| Formula | Symmetry | System | Method | V/N [Å³/atom] |
|---|---|---|---|---|
| rubidium niobium telluride Rb3NbTe4 | I-42m | - | GGA-PBE | 57.3 |
| C6NbTa2Ti2V | Amm2 | -1.5% strain applied along the [001] axis | r²SCAN | 10.4 |
| gold indium sulfide AuInS2 | P3m1 | - | GGA-PBEsol | 24.3 |
| SnS2 | Fd-3m | - | PBE+D3(BJ) | 23.1 |